gaseous CuI2 (name: copper diiodide) was studied in ωB97M-V//ωB97X-D3(BJ) (remark: the double hybrid and the other functionals disagree; includes a large, rough spin-orbit shift), where its vertical ionization energy equals 8.73 eV. gaseous SnMeF (name: fluoro(methyl)tin) was studied in PBE0-D3(BJ)//ωB97X-D3(BJ) (remark: not checked against measurements), where its vertical ionization energy equals 8.84 eV, its adiabatic ionization energy equals 8.57 eV, its vertical electron affinity equals 0.83 eV, its adiabatic electron affinity equals 0.95 eV and its anion vertical detachment energy equals 1.01 eV. Within ωB97M-V//ωB97X-D3(BJ), gaseous SiH2FBr (name: bromofluorosilane) is found to have a vertical ionization energy of 11.15 eV and an adiabatic ionization energy of 10.77 eV. gaseous CuH (name: copper monohydride) was studied in r2SCAN-D4//ωB97X-D3(BJ) (remark: not checked against measurements), where its vertical ionization energy equals 9.46 eV, its adiabatic ionization energy equals 9.46 eV, its vertical electron affinity equals 0.56 eV, its adiabatic electron affinity equals 0.58 eV and its anion vertical detachment energy equals 0.64 eV. gaseous Al(CF3)Cl2 (name: dichloro(trifluoromethyl)aluminium) was studied in r2SCAN-D4//ωB97X-D3(BJ) (remark: this method's mean absolute error is over its lab check's limit), where its vertical ionization energy equals 11.11 eV. Within B2GP-PLYP-D3(BJ)//ωB97X-D3(BJ), gaseous TaF3 (name: tantalum trifluoride) (remark: not checked against measurements) is found to have a vertical ionization energy of 8.29 eV, an adiabatic ionization energy of 8.19 eV, a vertical electron affinity of 0.39 eV, an adiabatic electron affinity of 0.73 eV and an anion vertical detachment energy of 1.35 eV. Within ωB97M-V//ωB97X-D3(BJ), gaseous ZrCl3(NC4H8) (name: trichloro(pyrrolidino)zirconium) (remark: not checked against measurements) is found to have a vertical ionization energy of 9.07 eV, an adiabatic ionization energy of 8.24 eV, a vertical electron affinity of 0.48 eV, an adiabatic electron affinity of 1.08 eV and an anion vertical detachment energy of 1.67 eV. Within ωB97M-V//ωB97X-D3(BJ), gaseous SnMe3(OAc) (name: (acetato)trimethyltin) (remark: not checked against measurements) is found to have a vertical ionization energy of 9.73 eV and an adiabatic ionization energy of 8.35 eV. gaseous VI4 (name: vanadium tetraiodide) was studied in B2GP-PLYP-D3(BJ)//ωB97X-D3(BJ) (remark: not checked against measurements; the double hybrid and the other functionals disagree), where its vertical ionization energy equals 6.56 eV and its adiabatic ionization energy equals 6.77 eV. gaseous BH(OEt) (name: ethoxohydridoboron) was studied in CCSD(T)//ωB97X-D3(BJ) (remark: not checked against measurements), where its vertical ionization energy equals 7.75 eV, its adiabatic ionization energy equals 6.15 eV, its adiabatic electron affinity equals 0.15 eV and its anion vertical detachment energy equals 0.42 eV. Within ωB97M-V//ωB97X-D3(BJ), gaseous GeCl3(NHMe) (name: trichloro(methylamino)germane) (remark: not checked against measurements) is found to have a vertical ionization energy of 9.86 eV, an adiabatic ionization energy of 9.05 eV, an adiabatic electron affinity of 1.46 eV and an anion vertical detachment energy of 3.29 eV. gaseous Ir(C5Me5)(CO) (name: carbonyl(pentamethylcyclopentadienyl)iridium) was studied in B2GP-PLYP-D3(BJ)//ωB97X-D3(BJ) (remark: not checked against measurements; a ground state's spin is unsure), where its vertical ionization energy equals 6.24 eV, its adiabatic ionization energy equals 6.08 eV, its vertical electron affinity equals 1.25 eV and its adiabatic electron affinity equals 1.52 eV. Within CCSD(T)//ωB97X-D3(BJ), gaseous Rh(OMe)2 (name: dimethoxorhodium) (remark: not checked against measurements) is found to have a vertical ionization energy of 8.62 eV, an adiabatic ionization energy (the cation is rearranged) of 6.93 eV, a vertical electron affinity of 1.05 eV, an adiabatic electron affinity (the anion is rearranged) of 1.72 eV and an anion vertical detachment energy (the anion is rearranged) of 2.29 eV. gaseous AlCl(OSiH3) (name: chloro(siloxo)aluminium) was studied in ωB97M-V//ωB97X-D3(BJ) (remark: not checked against measurements), where its vertical ionization energy equals 8.46 eV, its adiabatic ionization energy equals 7.35 eV, its vertical electron affinity equals 1.68 eV, its adiabatic electron affinity equals 2.25 eV and its anion vertical detachment energy equals 2.83 eV. gaseous SnMe3(GeH3) (name: (germyl)trimethyltin) was studied in r2SCAN-D4//ωB97X-D3(BJ) (remark: not checked against measurements), where its vertical ionization energy equals 8.88 eV and its adiabatic ionization energy equals 8.10 eV. Within CCSD(T)//ωB97X-D3(BJ), gaseous FSO3H (name: fluorosulfonic acid) is found to have a vertical ionization energy of 13.00 eV and an adiabatic ionization energy of 12.19 eV. gaseous Mo(PF3) (name: (trifluorophosphine)molybdenum) was studied in B2GP-PLYP-D3(BJ)//ωB97X-D3(BJ) (remark: not checked against measurements; a ground state's spin is unsure), where its vertical ionization energy equals 6.84 eV, its adiabatic ionization energy equals 6.16 eV, its vertical electron affinity equals 0.82 eV, its adiabatic electron affinity equals 0.89 eV and its anion vertical detachment energy equals 1.00 eV. gaseous Ni(PF3) (name: (trifluorophosphine)nickel) was studied in CCSD(T)//ωB97X-D3(BJ) (remark: not checked against measurements; a large triples correction), where its vertical ionization energy equals 8.19 eV and its adiabatic ionization energy equals 7.63 eV. gaseous OsO4 (name: osmium tetroxide) was studied in B2GP-PLYP-D3(BJ)//ωB97X-D3(BJ) (remark: spin-contaminated), where its vertical ionization energy equals 13.32 eV. gaseous Zn(allyl)2 (name: bis(allyl)zinc) was studied in CCSD(T)//ωB97X-D3(BJ) (remark: not checked against measurements), where its vertical ionization energy equals 8.18 eV, its adiabatic ionization energy equals 7.76 eV, its adiabatic electron affinity (the anion is rearranged) equals 0.01 eV and its anion vertical detachment energy (the anion is rearranged) equals 0.76 eV. gaseous IrF(CO)2 (name: dicarbonylfluoroiridium) was studied in ωB97M-V//ωB97X-D3(BJ) (remark: not checked against measurements), where its vertical ionization energy equals 9.70 eV, its adiabatic ionization energy equals 9.41 eV, its vertical electron affinity equals 1.27 eV, its adiabatic electron affinity equals 1.77 eV and its anion vertical detachment energy equals 2.32 eV. gaseous SeH(NHMe) (name: hydrido(methylamido)selenium) was studied in B2GP-PLYP-D3(BJ)//ωB97X-D3(BJ) (remark: not checked against measurements), where its vertical ionization energy equals 9.07 eV, its adiabatic ionization energy equals 7.95 eV, its adiabatic electron affinity (the anion is in loosely held pieces) equals 0.34 eV and its anion vertical detachment energy (the anion is in loosely held pieces) equals 2.50 eV. Within CCSD(T)//ωB97X-D3(BJ), gaseous Cu(OH) (name: hydroxocopper) (remark: not checked against measurements) is found to have a vertical ionization energy of 9.44 eV, an adiabatic ionization energy of 9.39 eV, a vertical electron affinity of 0.94 eV, an adiabatic electron affinity of 0.94 eV and an anion vertical detachment energy of 1.05 eV. gaseous pyrazine was studied in ωB97M-V//ωB97X-D3(BJ), where its vertical ionization energy equals 9.86 eV and its adiabatic ionization energy equals 9.35 eV.